Calculated properties

When an O atom (bonded to 1 Ga and 3 Zn; 3.82 Å from the defect) at interstitial H (charge -1; as a hydroxyl; nearest metals In at 2.5 Å, In at 2.5 Å, In at 2.8 Å, Zn at 2.8 Å and In at 3.0 Å) in amorphous InGaZnO4 generated with a cooling rate of 270 K/ps is calculated with HSE06 on r2SCAN geometries (remark: such values missed their lab check; a learned potential made the glass; metals trap two of the electrons, and in HSE06 such forms are almost never as stable as charge +1), the electric quadrupole coupling constant C_Q of the O-17 nucleus is 1.97 MHz.